DFT results

formula & theory & remark & E_sub (Sn replacing Ru, solid α-Sn and solid Ru references) [eV] & E_seg (vs. equivalent site 3.9 Å deep, negative when this site is preferred) [eV] \\
\hline
Sn substituting for one Ru atom 2.3 Å beneath the stepped Ru(10-15) surface & r2SCAN+rVV10 on rescaled rev-vdW-DF2 geometries & the same calculation in rev-vdW-DF2 missed its lab check on pure metals & 0.45 & -0.12 \\